DFT results

DD-r²SCAN predicts that Sc replacing Si paired with O replacing C in 4H-SiC (on the hexagonal site of C and the quasi-cubic site of Si, net spin 0 μB at charge +1 and 1 μB at charge 0) (remark: the carrier changes its orbital on the way; such barriers missed their lab check, and real ones can be far lower) has a classical hole capture barrier at charge 0 from the configuration coordinate diagram of 1.30 eV.
HISS gives Si replacing Hf in polar orthorhombic HfO2 (Pca21) (net spin 0 μB at charge 0 and 1 μB at charge -1, in a metastable form at charge 0) (remark: the carrier changes its orbital on the way; from an extrapolated curve; such barriers missed their lab check, and real ones can be far lower) a height of the crossing point above the initial-state minimum in the configuration coordinate diagram, electron capture at q = 0 of 0.13 eV and a Marcus barrier height for electron trapping at the defect with charge 0 of 0.08 eV.
HISS predicts that Te at a substitutional site paired with Al at a substitutional site in Si (net spin 0 μB at charge +1 and 1 μB at charge 0) (remark: depends on the cell's size; from an extrapolated curve; such barriers missed their lab check, and real ones can be far lower) has a height of the crossing point above the initial-state minimum in the configuration coordinate diagram, electron capture at q = +1 of 0.03 eV.